Simulation summary

tetragonal Ba2Sb in I4/mmm / r²SCAN+rVV10 (remark: the magnetic order is undecided) / net magnetic moment μ 0.00 μB per atom